Ge18SnC5 in P31m; GFN1-xTB (tight binding) (remark: doubtful: the cell and its end members may not have kept one structure); energy of mixing ΔE$_{mix}$ (reference states: Ge$_{3}$Sn and Ge$_{3}$C, both in space group P3m1): 1.725 meV atom⁻¹
Ge9Sn2C in Cm; GGA-PBEsol (remark: doubtful: the cell and its end members may not have kept one structure); energy of mixing ΔE$_{mix}$ (reference states: Ge$_{3}$Sn and Ge$_{3}$C, both in space group P3m1): -16.56 meV atom⁻¹